DFT results

DFT-r2SCAN gives Y3TeSe3 [I4132] a shear elastic modulus of 29 GPa and an elastic modulus of 72 GPa.

r2SCAN+U predicts that Co2Ge3O8 [Pmn21, orthorhombic] has a shear elastic modulus of 70 GPa and an elastic modulus of 184 GPa.

r2SCAN+U gives CoZnF6 [R-3, rhombohedral] a shear elastic modulus of 35 GPa and an elastic modulus of 82 GPa.

DFT-r2SCAN gives CaFe2O4-type Gd2BaO4 a shear elastic modulus of 57 GPa and an elastic modulus of 148 GPa.

DFT-r2SCAN gives Sc4PdZn3 [Im-3m] a shear elastic modulus of 49 GPa and an elastic modulus of 124 GPa.

DFT-r2SCAN predicts that Y2CTe [P63/mmc, hexagonal] has a shear elastic modulus of 61 GPa and an elastic modulus of 151 GPa.

DFT-r2SCAN predicts that BaGe2O5 [C2/c, monoclinic] has a shear elastic modulus of 25 GPa and an elastic modulus of 64 GPa.

r2SCAN+rVV10 predicts that Ge4SeS3 [P-1, triclinic] has a shear elastic modulus of 22 GPa and an elastic modulus of 54 GPa.

DFT-r2SCAN gives Ga2O3 [Cmc21, orthorhombic] a shear elastic modulus of 33 GPa and an elastic modulus of 85 GPa. Experiment gives Ga2O3 (β, C2/m) a shear modulus of 88 GPa (single crystal) and a Young's modulus of 228 GPa (298 K, Voigt average of measured single-crystal stiffnesses).

r2SCAN+rVV10 predicts that TiK3Se3 [P21/c, monoclinic] has a shear elastic modulus of 11 GPa and an elastic modulus of 29 GPa.

DFT-r2SCAN predicts that Sn4Pt [Ccce, orthorhombic] has a shear elastic modulus of 37 GPa and an elastic modulus of 94 GPa.

DFT-r2SCAN gives CaAgSb [Pnma] a shear elastic modulus of 28 GPa and an elastic modulus of 72 GPa.

DFT-PBEsol gives HoFeC2 [Amm2] a shear elastic modulus of 89 GPa and an elastic modulus of 230 GPa.

DFT-r2SCAN gives ZnMgLi3 [R3m, rhombohedral] a shear elastic modulus of 13 GPa and an elastic modulus of 34 GPa.

r2SCAN+rVV10 gives ThGeTe [I4/mmm] a shear elastic modulus of 48 GPa and an elastic modulus of 121 GPa.

DFT-PBEsol gives TaNi5Zn2 [I4/mmm] a shear elastic modulus of 95 GPa and an elastic modulus of 247 GPa.